The (102) surface of HoBi2O4Br (space group P4/mmm) (ending in O over O and Bi, from the bulk band edges) was studied in DFT-HSE06 (remark: 4f levels left out), where its E_vac − E_VBM equals 6.32 eV.